Computed values

Q: What does DFT-r2SCAN give for Ti$_2$MoGe$_2$Si$_4$ (C222, No. 21)?
A: The E$_f$ is -0.42 eV/atom.

Q: What does DFT (LDA) give for Pb4SSe2Te (R3m) (R3m order with 30% unlike pairs) (remark: doubtful: it includes the strain energy of another functional's geometry)?
A: The E$_f$ is -0.50 eV/atom.

Task: estimate the OFR2 result for MgZnGe (P6$_3$/mmc, No. 194).
Answer: E$_f$ -0.05 eV/atom

Q: What does rev-vdW-DF2 give for Re2VS4Se2 (P3m1)?
A: The E$_f$ is -0.49 eV/atom.

Task: estimate the DFT-PBEsol result for LaMnSbO$_6$ (P312, No. 149).
Answer: E$_f$ -2.27 eV/atom

Task: estimate the MACE-MPA-0 (machine-learned potential) result for Co$_3$Ni$_3$Cu (Cm, No. 8).
Answer: E$_f$ 0.04 eV/atom

Task: estimate the PET-MAD-S 1.6 (machine-learned potential) result for BaZnIn$_6$ (P4/mmm, No. 123).
Answer: E$_f$ -0.33 eV/atom

Q: What does DFT-r2SCAN give for Zn$_3$Se$_2$S (Pm, No. 6)?
A: The E$_f$ is -0.88 eV/atom.